Calculated properties

At the r²SCANh level, Sr16Bi7PtSc7SnO48 in P-1, triclinic shows a V/N of 14 Å^3/atom.
According to r²SCAN+rVV10, CsHf8Nb8Si16Sb9Te7 in P4mm has a V/N of 23 Å^3/atom.
According to r²SCAN+U, Ni3CoO4 in Cmmm, orthorhombic has a V/N of 9 Å^3/atom.
At the DFT (LDA) level, orthorhombic MgSiN2 in Pna21 shows a V/N of 10 Å^3/atom.
At the DFT-HSE06 level, La3Sc5O12 in Pm, monoclinic shows a V/N of 13 Å^3/atom.
At the DFT-r2SCAN level, Mo36N19 in Cm, monoclinic shows a V/N of 12 Å^3/atom.
At the DFT-r2SCAN level, Ta3CdP2S2 in P-3m1, trigonal shows a V/N of 18 Å^3/atom.
At the r²SCAN+rVV10 level, Cu3ZnScTe4 in P-43m, cubic shows a V/N of 25 Å^3/atom.
According to DFT-HSE06, Sr8Ca8Y7Ru8O45(BO3) in P1, triclinic has a V/N of 13 Å^3/atom.
At the DFT-r2SCAN level, NaAg3Ge2O6 in P63/mcm, hexagonal shows a V/N of 12 Å^3/atom.
At the DFT-r2SCAN level, Ni2Al2Ge in P3m1 shows a V/N of 13 Å^3/atom.
According to DFT-r2SCAN, CuScW2O8 in C2/c has a V/N of 11 Å^3/atom.